First-principles data

[DFT (PBEsol)] trigonal Al1 As1 Ga1 In2 N3 (P3m1, trigonal), superlattice, 1/1 stacking: volume = 16 Å³ per atom
[PET-MAD-S 1.6 (machine-learned potential)] cubic La2 Mg1 Pb1 (Fm-3m, cubic): elastic constant C11 = 33.45 GPa, elastic constant C12 = 47.46 GPa, elastic constant C44 = 18.76 GPa, highest zone-centre vibration of the computed cell = 161.9 cm⁻¹
[SevenNet-0 (machine-learned potential)] trigonal In1 K2 O4 Sc1 (P-3m1, trigonal), superlattice, 1/1 stacking: volume = 15 Å³ per atom
[DFT (PBEsol)] Pd2Pt2SiGe (P3m1), 2 + 2 superlattice: energy of formation = -0.6 eV per atom